When a Si dopant on a Bi site (site 2 of 2) in Pd3Bi [Pmma] (1 in every 8 substituted) is calculated with rMS-RPBEl, the ΔE_sub is -0.45 eV.
When Co substituting for Ir in D019 WIr3 [P63/mmc] (1 in 18) is calculated with r2SCAN, the ΔE_sub is 0.69 eV.
We ran GAM on an Y dopant on a Ca site (6-fold site) in Ca3Cu2 [P4/mbm] (1 in every 18 substituted) (remark: doubtful: it includes the strain energy of another functional's geometry) and found that its ΔE_sub is -0.03 eV.
We ran PET-OMat-S (machine-learned potential) on Al substituting for Ge in Sc3CoGa3Ge2 [P31m] (1 in 6) and found that its ΔE_sub is 0.72 eV.